{"compound": "InGaF6", "space_group": "R-3", "system": "(11-20) surface plane, 12.9 Å thick", "method": "r2SCAN+D3(BJ)-ATM", "calculated energy gap [eV]": 4.1}
{"compound": "Ta3Mo", "space_group": "P21/m", "system": "(001) surface, 11.0 Å film", "method": "DFT-PBEsol", "calculated energy gap [eV]": 0.0}